Calculated properties

We ran DFT (r2SCAN) on the (101) surface of Pd2Ag (I4/mmm) (ending in Pd over Ag) and found that its isotropic part of the surface stress tensor (positive for tension) is 1.6 N/m. We ran r2SCAN+rVV10 on the (110) surface of Sb2Te2S (Pnma) (ending in Te over Te, Sb and Sb) and found that its isotropic part of the surface stress tensor (positive for tension) is 0.3 N/m. We ran r2SCAN+rVV10 on the (011) surface of Ba4Fe3Se10 (P21/c) (ending in Ba over Se) and found that its isotropic part of the surface stress tensor (positive for tension) is 0.4 N/m. When the (110) face of beta-Zn₂V₂O₇ (O-terminated, with O and Zn beneath) is calculated with DFT (r2SCAN), the isotropic part of the surface stress tensor (positive for tension) is 2.5 N/m.